| Formula | System | Method | Remark | Result |
|---|---|---|---|---|
| unmodified copper (110) | ordered monolayer of the carboxylic acid C9H18O2 (R-COOH → RCOO* + ½ H2, R = octyl), 1-molecule cell, 5.58 molecules/nm² | BEEF-vdW on rev-vdW-DF2 geometries | not checked against measurements; a thicker slab binds a little more weakly | energy change per molecule on reaction of the gas with the uncoated surface (negative if energy is released) -1.19 eV |
| Ge(GeH$_3$)(OH)$_2$-GeH$_3$ + F⁻ reaction in water (Ge-Ge cleavage, Ge cluster model) | no explicit water beyond the model, etchant concentration 1 mol·L⁻¹, associative mechanism | ωB97M-V/C-PCM//B3LYP-D4 | this method missed its lab check; the change with temperature is unreliable; with so few waters the barrier may be far off; ωB97M-V's barriers for Ge and SiGe are far above those from measured etch rates | log10(k$_{Eyring}$/s⁻¹) per bond at 80 °C with 1 mol/L etchant 2.0 |
| the reaction Ni(CH2CHCH2)(Cp)* + H* → Ni(CH2CHCH2)* + CpH* on Ni/Si-terminated NiSi(010) (axes b < a < c) | - | rev-vdW-DF2 | this method missed its lab check; the saddle is only one stage's, and another may be higher; DFT didn't follow the whole path | activation barrier from reactants adsorbed at infinite separation 1.06 eV |
| rock-salt lead(II) sulfide | As-on-S substitution | HSE06 + a hydrogenic model with r2SCAN's band mass | spin-orbit coupling matters here, and is left out; this method missed its lab check | trap level E$_t$ − E$_v$ (0/-) 0.00 eV; trap depth E$_c$ − E$_t$ (0/-) 0.80 eV |